DFT results

We ran HSE06 on Mg7Se2Te5 (space group R3m, No. 160) and found that its calculated band gap is 2.71 eV.